Calculated properties

Compound	Symmetry	System	Method	Conduction band minimum below the vacuum level [eV]
norsethite BaMgC₂O₆	R-3m	(01-12) facet, O-terminated, with C, 2 O and BaMg beneath, from the bulk band edges	r2SCAN meta-GGA	2.91
Zn2GeSiN4	P21	(001) surface, ending in N over ZnGe, from the bulk band edges	HSE06 hybrid DFT	2.84
CaMoO4	I41/amd	(100) surface, ending in O over CaMoO2, from the bulk band edges	HSE06 hybrid DFT	3.63
C₂₀H₂₆MnN₄O₁₂S₂	P-1	(011) facet, H-terminated, with H₂O and 2 O beneath, from the bulk band edges	r2SCAN+rVV10	4.09
ordered Mg₀.₅Hg₀.₅S	R3m	(01-18) facet, MgHgS₂-terminated, with MgHgS₂ beneath, from the bulk band edges	HSE06 hybrid DFT	4.72
Al₂Sr₅As₆	Pbam	(010) facet, Sr-terminated, with As beneath, from the bulk band edges	HSE06 hybrid DFT	1.16
SnSrF₆	Fm-3m	(110) facet, terminated by 2 F, with SrSnF₂ beneath, from the bulk band edges	HSE06 hybrid DFT	3.20
tetragonal SnSrO₃	-	(001) facet, SrO-terminated, with SnO₂ beneath, from the bulk band edges	HSE06 hybrid DFT	1.69
C₈H₁₄N₂O₉Sr	C2/c	(110) facet, terminated by half a plane of O, with HN beneath, from the bulk band edges	HSE06 hybrid DFT	1.37
Cs2MnV2O6Br2	Cmm2	(010) surface, ending in O over Cs, from the bulk band edges	HSE06 hybrid DFT	2.55
Bi3NbO7	C2221	(001) surface, ending in Bi2O3 over O, from the bulk band edges	HSE06 hybrid DFT	2.13
Tl₂CO₃	C2/m	(100) facet, Tl-terminated, with Tl and CO₃ beneath, from the bulk band edges	r2SCAN+rVV10	2.35